Computed values

Within GGA-PBE, Sc3In2GaN6 (100) (C2/m) (9.7 Å film) is found to have an average nearest-neighbor distance of 2.102 Å, a distance between the top and bottom atomic planes of the slab of 8.055 Å and a shortest interatomic distance of 1.978 Å. Within PBE+D3(BJ), a two-dimensional structure of BeCl2 (beryllium chloride) (P-3m1) (1 layer) is found to have an average nearest-neighbor distance of 2.252 Å, a thickness excluding van der Waals radii of 2.515 Å and a cell parameter a of 3.235 Å. rhombohedral lanthanum oxyfluoride (0001) (6.7 Å film) was studied in r²SCAN, where its average nearest-neighbor distance equals 2.429 Å, its distance between the top and bottom atomic planes of the slab equals 4.735 Å and its shortest interatomic distance equals 2.404 Å. The (100) surface of Mg3F2Br4 (I4/mmm) (3.9 Å film) was studied in GGA-PBE, where its average nearest-neighbor distance equals 2.257 Å, its distance between the top and bottom atomic planes of the slab equals 3.564 Å and its shortest interatomic distance equals 1.781 Å. orthorhombic sodium tantalate (001) (Pnma) (8.3 Å film) was studied in GGA-PBE, where its average nearest-neighbor distance equals 2.015 Å, its distance between the top and bottom atomic planes of the slab equals 7.566 Å and its shortest interatomic distance equals 1.816 Å. A (001) thin film of KI (potassium iodide) (about 10 Å thick, with Cs for the outermost K) was studied in GGA-PBEsol, where its average nearest-neighbor distance equals 3.502 Å, its thickness excluding van der Waals radii equals 7.607 Å and its nearest-neighbor distance between a substituted site and the rest of the film equals 3.509 Å. Within GGA-PBE, a (100) thin film of TaAs (tantalum arsenide) (about 9 Å thick, with Ge for the outermost As) is found to have an average nearest-neighbor distance of 2.593 Å, a thickness excluding van der Waals radii of 7.312 Å and a nearest-neighbor distance between a substituted site and the rest of the film of 2.618 Å. Within GGA-PBE, a (0001) film of ScCd3 (about 7 Å thick, with Zn for the outermost Cd) is found to have an average nearest-neighbor distance of 2.913 Å, a thickness excluding van der Waals radii of 4.761 Å and a nearest-neighbor distance between a substituted site and the rest of the film of 2.913 Å. The (001) face of Ta3N5 (tantalum(V) nitride) (Cmcm) (5.1 Å film) was studied in GGA-PBEsol, where its average nearest-neighbor distance equals 1.929 Å, its distance between the top and bottom atomic planes of the slab equals 4.091 Å and its shortest interatomic distance equals 1.874 Å. Within r²SCAN, ordered Mg0.5Zn0.5O (10-10) (R-3m) (4.3 Å film) is found to have an average nearest-neighbor distance of 1.892 Å, a distance between the top and bottom atomic planes of the slab of 4.482 Å and a shortest interatomic distance of 1.767 Å. Within GGA-PBE, CrSi2-type HfSn2 (0001) (7.7 Å film) is found to have an average nearest-neighbor distance of 2.999 Å, a distance between the top and bottom atomic planes of the slab of 5.413 Å and a shortest interatomic distance of 2.892 Å. Within GGA-PBE, a two-dimensional structure of MnPtSe2S2 is found to have an average nearest-neighbor distance of 2.416 Å, a thickness excluding van der Waals radii of 2.893 Å, a cell parameter a of 3.547 Å, a unit cell dimension b of 6.147 Å, an average distance from S to its 3 nearest neighbors of 2.382 Å and an average distance from Se to its 3 nearest neighbors of 2.508 Å.